First-principles data

P21/c monoclinic phase of ZrO2 with Y dopants at 6.25% of cation sites and charge-neutralizing O vacancies at 1.56% of sites, on a (001) polar-phase template at -1% epitaxial strain, in its own energetically favored orientation, one Zr30Y2O63 quasirandom configuration / DFT (PBEsol) (remark: not checked against measurements) / ⟨ε^S⟩, static relative permittivity: 19.6 / ε⊥ at constant strain (long axis ∥ film normal, twofold axis in the film plane): 16.8 / average ion-clamped dielectric constant ε∞: 5.22 / smallest principal static relative permittivity, strain-clamped: 16.6 / middle principal static relative permittivity at fixed strain: 20.6 / largest principal static εr at constant strain: 21.5
tetragonal (P42/nmc) Hf0.5Zr0.5O2 with Ga on 6.25% of the cation sites and compensating vacancies on 1.56% of the O sites, clamped to the polar phase's (001) plane at -3% biaxial strain, in its own lowest orientation, one quasi-random Hf15Zr15Ga2O63 cell / DFT-LDA (remark: the same calculation in r2SCAN+rVV10 missed its lab check) / ⟨ε^S⟩, static relative permittivity: 35.2 / out-of-plane static dielectric constant at fixed strain, with the fourfold axis along the film normal: 19.0 / smallest principal static relative permittivity, strain-clamped: 18.9 / middle principal static relative permittivity at fixed strain: 38.7 / largest principal static εr at constant strain: 48.0
monoclinic (P21/c) ZrO2 with La on 12.5% of the cation sites and compensating vacancies on 3.12% of the O sites, with the dopants filling adjacent cation planes in turn, normal to the polar phase's c axis, stress-free, Zr28La4O62 cell / r2SCAN meta-GGA / ⟨ε^S⟩, static relative permittivity: 22.8 / smallest principal static relative permittivity, strain-clamped: 19.5 / middle principal static relative permittivity at fixed strain: 23.7 / largest principal static εr at constant strain: 25.0
monoclinic Hf0.25Zr0.75O2 (P21/c) with uncompensated O vacancies on 1.56% of O sites, cell and ions relaxed to zero stress, single Zr24Hf8O63 SQS cell / DFT-LDA (remark: not checked against measurements) / ⟨ε^S⟩, static relative permittivity: 19.1 / average ion-clamped dielectric constant ε∞: 5.45 / smallest principal static relative permittivity, strain-clamped: 15.4 / middle principal static relative permittivity at fixed strain: 19.9 / largest principal static εr at constant strain: 21.9
anatase TiO2 with 2 Dy for Ti and 1 O vacancy in 8 formula units, lowest arrangement found, stress-free, space group P1, the ideal anatase cell's axes a ≤ b, single domain at 0 K and fixed strain / DFT-LDA (remark: the same calculation in r2SCAN+rVV10 missed its lab check; the anatase cell is probably only metastable; the anatase cell is partly reconstructed) / mean static relative permittivity: 20.0 / static relative permittivity along the a axis: 16.4 / static permittivity εb: 23.5 / static relative permittivity along the c axis: 20.1
rutile TiO2 with 4 Al for Ti and 2 O vacancies in 16 formula units, lowest arrangement found, stress-free, space group C2/m, the ideal rutile cell's axes a ≤ b, single domain at 0 K and fixed strain / DFT-LDA (remark: the same calculation in r2SCAN+rVV10 missed its lab check; undoped rutile TiO2 comes out much too soft) / mean static relative permittivity: 29.9 / static relative permittivity along the a axis: 22.1 / static permittivity εb: 20.8 / static relative permittivity along the c axis: 47.0
monoclinic (P21/c) Hf0.5Zr0.5O2 with La on 6.25% of the cation sites and compensating vacancies on 1.56% of the O sites, clamped to the polar phase's (001) plane at 0% biaxial strain, in its own lowest orientation, one quasi-random Hf15Zr15La2O63 cell / r2SCAN meta-GGA (remark: not checked against measurements) / ⟨ε^S⟩, static relative permittivity: 19.7 / ε⊥ at constant strain (long axis ∥ film normal, twofold axis in the film plane): 16.9 / average ion-clamped dielectric constant ε∞: 4.71 / smallest principal static relative permittivity, strain-clamped: 16.5 / middle principal static relative permittivity at fixed strain: 21.2 / largest principal static εr at constant strain: 21.5
Sn-doped t-ZrO2 (P42/nmc) with 6.25% cation substitution and 3.12% of O sites vacant, the vacancies left uncompensated, cell and ions relaxed to zero stress, single Zr30Sn2O62 SQS cell / r2SCAN meta-GGA (remark: the same calculation in r2SCAN+rVV10 missed its lab check) / ⟨ε^S⟩, static relative permittivity: 45.0 / smallest principal static relative permittivity, strain-clamped: 19.6 / middle principal static relative permittivity at fixed strain: 56.5 / largest principal static εr at constant strain: 58.9
monoclinic (P21/c) HfO2 with Be on 6.25% of the cation sites and compensating vacancies on 3.12% of the O sites, stress-free, one quasi-random Hf30Be2O62 cell / DFT-LDA / ⟨ε^S⟩, static relative permittivity: 16.1 / smallest principal static relative permittivity, strain-clamped: 13.8 / middle principal static relative permittivity at fixed strain: 16.6 / largest principal static εr at constant strain: 17.9
P21/c monoclinic phase of ZrO2 with Sb dopants at 12.5% of cation sites and charge-neutralizing O vacancies at 3.12% of sites, cell and ions relaxed to zero stress, single Zr28Sb4O62 SQS cell / DFT-LDA / ⟨ε^S⟩, static relative permittivity: 21.8 / smallest principal static relative permittivity, strain-clamped: 18.2 / middle principal static relative permittivity at fixed strain: 22.3 / largest principal static εr at constant strain: 25.0
orthorhombic Pca2_1 Hf0.5Zr0.5O2 doped with Si on 6.25% of the cation sites, with uncompensated vacancies on 3.12% of the O sites, cell and ions relaxed to zero stress, single Hf15Zr15Si2O62 SQS cell / DFT (PBEsol) (remark: not checked against measurements; the polar phase is strongly distorted) / ⟨ε^S⟩, static relative permittivity: 27.9 / average ion-clamped dielectric constant ε∞: 5.58 / κ along the long axis a (static, fixed strain): 20.4 / εb at fixed strain (static): 30.0 / static dielectric constant along the polar c axis at fixed strain: 33.3
Ruddlesden–Popper (RP) compound Ba4Zr3O10, stress-free, space group Cmce, the ideal Ruddlesden-Popper cell's axes a ≤ b, single domain at 0 K and fixed strain / DFT (PBEsol) (remark: its symmetry isn't settled) / mean static relative permittivity: 45.1 / static relative permittivity along the a axis: 52.7 / static permittivity εb: 52.7 / static relative permittivity along the c axis: 30.0